Computed values

| crystal | case | method | remark | result |
|---|---|---|---|---|
| Si(100)-(2×1), with one H on each dimer atom | one impact of a neutral 50 eV Ar atom, incident along the normal, on a line that passes 1.92 Å from Si 1.2 Å below the top and 0.14 Å from Si 2.5 Å below the top, slab at 0 K, depths below the host's highest atom, negative above it | r²SCAN molecular dynamics | one trajectory, not a mean | projectile d$_{NN}$ (t = 27 fs) 1.42 Å; projectile d$_{NN}$ (t = 28.2 fs) 1.38 Å; projectile d$_{NN}$ (t = 122.5 fs) 3.39 Å; projectile d$_{NN}$ (t = 247.9 fs) 2.42 Å; projectile d$_{NN}$ (t = 373.3 fs) 2.87 Å; projectile d$_{NN}$ (t = 498.7 fs) 2.61 Å |
| gaseous BMeCl⁻ | singlet, anion of: chloro(methyl)boron | ωB97X-D3(BJ) | - | distance between the boron and carbon atoms 1.606 Å; distance between the boron and chlorine atoms 1.921 Å; angle between the B–C and B–Cl bonds 103 ° |
| clean β-Si$_3$N$_4$(0001) slab | surface N atom (bonded to 2 Si, and to Hf of the adsorbate; 0.4 Å below the adsorbate-free surface's top heavy atom; one of 3 alike) beside the adsorbed product of the step HfCl3* → HfCl2* + Cl* (earlier: HfCl4 dissociates at its bond to Cl), coverage 0.67 per nm² | PBEsol ΔSCF on r²SCAN+rVV10 geometries | its lab check passed, but had no case like this; the surface is metastable, as it has a lower form; the product may have lower forms | N 1s XPS binding energy referred to the vacuum level of the surface before adsorption and calibrated to a single measured peak 402.06 eV; E$_B$(N 1s) − E$_B$(substrate N 1s) -0.75 eV |
| gaseous Pt(CO)3(PH3)⁺ | doublet, cation of: tricarbonyl(phosphine)platinum | ωB97X-D3(BJ) | - | distance from the Pt centre to the nearest ligand C atom 1.989 Å; longest centre–ligand distance r$_{max}$(Pt–C) 2.029 Å; distance between the platinum and phosphorus atoms 2.347 Å; θ$_{min}$(C–Pt–C) 95 °; largest C–Pt–C bond angle 152 °; smallest carbon–platinum–phosphorus angle 93 ° |
| gas-phase dissociative ionization e⁻ + HfCpMe → HfMe + Cp⁺ + 2 e⁻ | - | r²SCAN-D4//ωB97X-D3(BJ) | not checked against measurements | thermochemical threshold at 0 K 12.56 eV |
| dangling bond on an N atom bonded to two Si, near the Si$_3$N$_4$–Si(001) interface | 0.1 Å into the amorphous Si3N4 from interface 2 | r2SCAN | one site in one model; one charge is only metastable; the same calculation in HSE06 missed its lab check | (+1/0) charge transition level above the Si VBM -1.54 eV |
| F-covered monoclinic HfO$_2$(-111), 18.3 F atoms/nm² | reaction Hf(acac)2* + F* + Sn(acac)2(g) → Hf(acac)3* + SnF(acac)(g) at a top Hf atom (originally bonded to already come out onto the surface, 6.3 Å from its site, and has 6 F), in a rebuilt form of the surface, 1.31 nm² cell | r²SCAN+rVV10 | not checked against measurements; crowded by its periodic images; the surface has many rebuilt forms, and lower ones may exist; the surface is metastable, as it has a lower form | reaction energy for uptake of the ligand -0.29 eV |
| the aqueous half-reaction [Co(OH)(H2O)5]²⁺ + e⁻ ⇌ [Co(OH)(H2O)5]⁺ | - | ωB97M-V/SMD//B3LYP-D4 with 12 explicit outer waters | the method's mean absolute error on like measurements is 0.19 V | standard potential E° vs. SHE 1.47 V |
| cubic GaP | vanadium substituting for Ga, with the pure elements as reservoirs | HSE06 | a hybrid suits this metal reservoir poorly; not checked against measurements | formation energy ΔE$_f$ with the Fermi level at the center of the bandgap 0.15 eV; defect charge state q (E$_F$ at midgap) 0.00 e; charge-state 0 formation energy (E$_F$ at the VB maximum) 0.15 eV; charge-state -1 formation energy (E$_F$ at the VB maximum) 1.76 eV |
| porous OSG (SiCOH) network of composition Si$_{27}$C$_{18}$O$_{45}$H$_{54}$ with three Si atoms for every two methyl groups | reaction Si-O + HF → Si-F + H-O of one molecule with one Si-O bond, at one 1.62 Å bond picked for a low transition state, with the attacked Si bonded to 3 O and 1 C, and the leaving O to 2 Si at an angle of 136° to the bond | PBE0-D3(BJ) on r²SCAN+rVV10 geometries | the same calculation in r2SCAN+rVV10 missed its lab check on reaction energies; the glass is a bond-switching model | energy change on reaction, starting from the free gas and the gas-free glass (negative when favoured) -0.15 eV |
| O vacancy next to 2 substitutional N on 2 neighboring O sites, near the interface of amorphous HfO$_2$ on amorphous In$_2$O$_3$ | 2.4 Å into the amorphous In2O3 from interface 1 | HSE06 | one site in one model; shallow levels aren't counted; a nearby site is lower; a lower state of another sort isn't counted; includes a wider rearrangement of the stack | stable charge state at the a-In$_2$O$_3$ VBM 4 e; stable charge state at the CBM of amorphous In$_2$O$_3$ 0.00 e |
| CH$_2$CC* → CHCC* + H* on Mo(110) | - | rev-vdW-DF2 | - | C–H distance in the transition state, breaking bond 1.44 Å; rigid-slab imaginary frequency at the first-order saddle point, given as a positive number 947 cm^-1; net atomic Bader charges summed over the adsorbate in the transition state -1.73 e; zero-point energy correction to the forward activation energy -0.16 eV |